DFT results

When Os on Si's site in beta-Si3N4 (P63/m) (net spin 1 μB at charge -5 and 0 μB at charge -6) is calculated with r2SCAN meta-GGA (remark: an unsure charge correction), the ΔQ (-5/-6) is 1.34 amu^½ Å and the max. atomic displacement, -5/-6 is 0.12 Å.

When interstitial boron (B$_{\mathrm{i}}$) in m-HfO$_{2}$ (net spin 1 μB at charge +2 and 0 μB at charge +1, in a metastable form at charge +1) is calculated with DD-r2SCAN (remark: one charge is never the lowest (negative U)), the ΔQ (+2/+1) is 3.20 amu^½ Å and the max. atomic displacement, +2/+1 is 0.20 Å.

We ran HSE06 hybrid DFT on an oxygen–silicon divacancy (V$_{\mathrm{O}}$–V$_{\mathrm{Si}}$) in low quartz (SiO$_{2}$) (net spin 1 μB at charge -1 and 0 μB at charge -2) (remark: it has rearranged away from the named sites) and found that its ΔQ (-1/-2) is 2.52 amu^½ Å and its max. atomic displacement, -1/-2 is 0.32 Å.

When Ca on Si's site in 4H-SiC (P63mc) (on the quasi-cubic site of Si, net spin 1 μB at charge -1 and 0 μB at charge -2) is calculated with HSE06 hybrid DFT, the ΔQ (-1/-2) is 1.15 amu^½ Å and the max. atomic displacement, -1/-2 is 0.11 Å.

We ran r2SCAN meta-GGA on Ga on Si's site next to Pt on Si's site in diamond cubic Si (Fd-3m) (net spin 0 μB at charge +1 and 1 μB at charge 0) and found that its ΔQ (+1/0) is 2.24 amu^½ Å and its max. atomic displacement, +1/0 is 0.12 Å.